Simulation summary

With DD-r2SCAN, we obtain for Ag$_{i}$ in alpha-Al$_{2}$O$_{3}$ (space group R$\bar{3}$c, No. 167) (net spin 2 μB at charge +3 and 1 μB at charge +2) (remark: the same atoms are lower as another defect) a charge-state transition level (+3/+2) referenced to the VBM of 1.96 eV and a charge-state transition level (+3/+2) under the CBM of 8.19 eV.
With HISS, we obtain for Sb$_{Ga}$ in zincblende GaP (space group F$\bar{4}$3m, No. 216) (net spin 1 μB at charge +1 and 0 μB at charge 0) (remark: this method missed its lab check) a charge-state transition level (+1/0) referenced to the VBM of 1.68 eV and a charge-state transition level (+1/0) under the CBM of 0.86 eV.